Calculated properties

RPBE on r2SCAN+rVV10 geometries gives one Re atom on free-standing monolayer h-BN with a single B vacancy whose 3 rim atoms are replaced by O (remark: the same calculation in r2SCAN+rVV10 missed its lab check) an energy relative to an adatom on the pristine sheet (at its deepest site) of -0.10 eV.

HSE06+rVV10 on r2SCAN+rVV10 geometries gives single rhenium atom on free-standing graphene with a four-atom vacancy centred on one C with its three neighbours, its 6 edge atoms each bonded to one H (remark: the same calculation in r2SCAN+rVV10 missed its lab check) an energy relative to an adatom on the pristine sheet (at the transition state for passing through) of -1.01 eV.

RPBE on r2SCAN+rVV10 geometries predicts that single Re atom on free-standing monolayer 1H-MoS2 with a V_MoS3 vacancy complex (one Mo and three neighbouring S, cut from the upper face) (remark: the same calculation in r2SCAN+rVV10 missed its lab check) has an energy relative to an adatom on the pristine sheet (at its deepest site) of -6.54 eV.